{"formula": "La₂Cu₅PdAl", "sg": "#8", "xc": "PET-OMat-S (machine-learned potential)", "θD from elastic constants [K]": 201.5}
{"formula": "Mg₇PTe₈", "sg": "#42", "case": "close pair", "xc": "DD-r²SCANH", "computed widest band gap in the vicinity of the Fermi level [eV]": 1.646, "computed energy separation between the highest filled and lowest empty states [eV]": 1.646}
{"formula": "TlPdF₃", "sg": "#221", "case": "Hg atom occupying a Tl lattice site (HgTl), 1 in 8", "xc": "DFT-r2SCAN", "a-axis lattice constant [Å]": 4.255, "doped-site bond distance d_avg, averaged over the 12 nearest neighbours [Å]": 3.133, "change in cell volume per atom [%]": -1.248}
{"formula": "Ta₄InC₂As", "sg": "#187", "case": "Sb atom occupying an As lattice site (SbAs), 1 in 4", "xc": "PET-OMAD-S (machine-learned potential)", "substitutional energy [eV]": 1.54}
{"formula": "Ti₂Cu₃Al (101̄0) surface", "sg": "#194", "case": "4.3 Å film", "xc": "DFT-r2SCAN", "average DOS within approximately ±0.2 eV of the Fermi level [states/eV per atom]": 0.684, "degree of spin polarisation around EF [%]": 31.31, "highest spin magnetic moment among all atomic sites [μB]": 1.264}
{"formula": "SrCaPdGa", "sg": "#5", "xc": "DFT-HSE06", "average DOS within approximately ±0.4 eV of the Fermi level [states/eV per atom]": 0.492}
{"formula": "Ge₃S₂Se", "sg": "#11", "case": "Te atom occupying a S lattice site (TeS) (site 2 of 2), 1 in 8", "xc": "rVV10", "computed widest band gap in the vicinity of the Fermi level [eV]": 0.417, "computed energy separation between the highest filled and lowest empty states [eV]": 0.417}
{"formula": "SnSeTe", "sg": "C2/m", "case": "(110) surface, 7.6 Å film", "xc": "DFT-HSE06", "average DOS within approximately ±0.2 eV of the Fermi level [states/eV per atom]": 0.284}
{"formula": "K2Sn3Te5", "sg": "C2/m", "case": "(100) surface, 6.8 Å film", "xc": "DFT (LDA)", "remark": "doubtful: it includes the strain energy of another functional's geometry", "surface energy per unit area [J/m²]": 0.22}
{"formula": "Au₂Ag₂SnBi", "sg": "#107", "case": "neutral Au-on-Bi antisite (AuBi), 30-atom cell, from the pure elements", "xc": "DFT-r2SCAN", "ΔEf [eV]": 0.11}
{"formula": "TiIrZnGa", "sg": "F-43m", "case": "Cd substituting for Ga, 1 in 8", "xc": "DFT-PBEsol", "computed widest band gap in the vicinity of the Fermi level [eV]": 0.228, "computed energy separation between the highest filled and lowest empty states [eV]": 0.000}
{"formula": "CuPbAsO₄ (0 1 0) surface", "sg": "#2", "case": "11.4 Å film", "xc": "HISS+SOC", "computed electronic band gap [eV]": 3.71}
{"formula": "AuCu₄Sn", "sg": "#216", "case": "Ga atom occupying a Sn lattice site (GaSn), 1 in 4", "xc": "DFT-HSE06", "remark": "doubtful", "substitutional energy [eV]": 0.05}
{"formula": "Ga3BNAs3", "sg": "Cm", "xc": "mBEEF", "average DOS within approximately ±0.2 eV of the Fermi level [states/eV per atom]": 0.053}
{"formula": "In₃Al₄AsSb₆", "sg": "#8", "case": "Ga atom occupying an Al lattice site (GaAl) (site 3 of 4), 1 in 12", "xc": "DFT-HSE06", "computed widest band gap in the vicinity of the Fermi level [eV]": 0.412, "computed energy separation between the highest filled and lowest empty states [eV]": 0.412}
{"formula": "21R-carborundum", "case": "Bi atom occupying a Si lattice site (BiSi) (site 2 of 7), 4.76% Bi", "xc": "DFT-HSE06", "remark": "doubtful: the moment doesn't fit the electron count, so bands are partly filled on this k-mesh", "computed widest band gap in the vicinity of the Fermi level [eV]": 2.212, "computed energy separation between the highest filled and lowest empty states [eV]": 0.000, "total magnetization of the cell [μB]": 0.555, "highest spin magnetic moment among all atomic sites [μB]": 0.061, "measured": "undoped SiC (21R, R3m): band gap = 2.85 eV (4 K)"}
{"formula": "TaAu₄", "sg": "#139", "case": "Ti atom occupying a Ta lattice site (TiTa), 1 in 5", "xc": "DFT-HSE06", "average DOS within approximately ±0.4 eV of the Fermi level [states/eV per atom]": 0.383}
{"formula": "Mg₃Zr₄", "sg": "#176", "case": "Al atom occupying a Mg lattice site (AlMg), 1 in 12", "xc": "r²SCAN+SOC", "average DOS within approximately ±0.4 eV of the Fermi level [states/eV per atom]": 0.773}
{"formula": "Zr2Ta2MoC5", "sg": "Cm", "case": "B substituting for C (next to 6 Ta), 1 in 15", "xc": "r²SCAN+SOC", "average DOS within approximately ±0.4 eV of the Fermi level [states/eV per atom]": 0.289}
{"formula": "chromium gallium carbide", "sg": "#160", "xc": "PBEsol+DMFT", "largest long-lived d-shell local moment in the paramagnetic state [μB]": 0.297, "max. d-shell μ_inst [μB]": 1.928, "ratio of the quasiparticle effective mass to the band mass": 1.314}
{"formula": "Co2NiAg", "sg": "I4/mmm", "case": "(100) surface, 7.1 Å film", "xc": "DFT-r2SCAN", "surface energy per unit area [J/m²]": 1.67}
{"formula": "LuAl₃C₃", "sg": "#194", "xc": "r²SCAN+SOC", "computed widest band gap in the vicinity of the Fermi level [eV]": 0.275, "computed energy separation between the highest filled and lowest empty states [eV]": 0.275}
{"formula": "YbPdBi", "sg": "F-43m", "case": "(110) surface, 11.7 Å film", "xc": "DFT-r2SCAN", "remark": "doubtful", "surface energy per unit area [J/m²]": 0.92}
{"formula": "Co₆BGe₂", "sg": "#189", "case": "neutral B-on-Ge antisite (BGe), 27-atom cell", "xc": "DFT-PBEsol", "average DOS within approximately ±0.4 eV of the Fermi level [states/eV per atom]": 1.141, "degree of spin polarisation around EF [%]": -51.99, "total magnetization of the cell [μB]": 16.99, "highest spin magnetic moment among all atomic sites [μB]": 1.133}